Formula	Symmetry	Theory	Volume [Å³/atom]
CaY2SnC	P4/mmm, #123	rSCAN	23.7
Hf3Rh6Zn2Ga	Immm, #71	HSE	15.2
CaCdZn2Te4	P-4m2, #115	PET-OMat-S (machine-learned potential)	34.7
3R-InSe	-	HSE06+D3	30.1
NiAg7	Fm-3m, #225	GGA-PBEsol	15.9
PdAuO2	P63/mmc	AM05	14.1
CoCuAl2	Pmc21, #26	PET-OMat-S (machine-learned potential)	12.7
AgCuGa2S2Te2	C2, #5	HSE	24.5